| crystal | space group | system | theory | remark | number of unpaired electrons per defect of charge +1 | number of unpaired electrons per defect of charge 0 |
|---|---|---|---|---|---|---|
| SrCrO4 | I41/a | Y on Sr's site | r2SCAN with HSE06 band edges | further charges may be stable | 0.00 | 1 |